First-principles data

With DFT (PBEsol), we obtain for the point defect Ni_Cu (site 2 of 3) in η2-AlCu [C2/m] (1 in 15) a density of states within about 0.4 eV of the Fermi level of 0.206 states/eV per atom.

With optB86b-vdW+U+SOC, we obtain for the point defect In_Co in Ba2UCoO6 [Fm-3m] (1 in 4) (remark: doubtful) a density of states within about 0.4 eV of the Fermi level of 0.304 states/eV per atom.

With DFT (r2SCAN), we obtain for Sr3InO [Pmma] a density of states within about 0.4 eV of the Fermi level of 0.504 states/eV per atom.

With DFT (PBEsol), we obtain for the point defect N_S (4-fold site) in Ag2V3S6Te [P-62m] (5.56% N) a density of states within about 0.4 eV of the Fermi level of 0.392 states/eV per atom.

With DFT (r2SCAN), we obtain for the point defect Br_Se in Th3P4-type La3Se4 (1 in 16) a density of states within about 0.4 eV of the Fermi level of 0.695 states/eV per atom.

Calculations on Zr3Ge2 [P4/mbm] with DFT (PBEsol) yield a density of states within about 0.4 eV of the Fermi level of 0.699 states/eV per atom.

With optB88-vdW, we obtain for GeSi7C7Sn [Cm] a density of states within about 0.4 eV of the Fermi level of 0.075 states/eV per atom.

Calculations on Y2Sb [Pnma] with DFT (PBEsol) yield a density of states within about 0.4 eV of the Fermi level of 1.175 states/eV per atom.

With mBEEF, we obtain for the point defect Au_Si in TaSi2 [P3212] (1 in 18) a density of states within about 0.4 eV of the Fermi level of 0.274 states/eV per atom.

With DFT (r2SCAN), we obtain for MgCdSn8Te10 [P4/m] (remark: doubtful) a density of states within about 0.4 eV of the Fermi level of 0.102 states/eV per atom.

Calculations on a neutral Rh vacancy in RhCu4 [I4/m] (30-atom cell) with AM05 yield a density of states within about 0.4 eV of the Fermi level of 0.559 states/eV per atom.

Calculations on Ni substituting for Pd in PbPdO2 [Imma] (1 in 8) with hybrid DFT (HSE06) yield a density of states within about 0.4 eV of the Fermi level of 0.003 states/eV per atom.